Simulation summary

monoclinic MgCd₃Zn₂S₆ (Cm, monoclinic) was studied in DFT-HSE06, where its atomic volume equals 23.1 Å3/atom.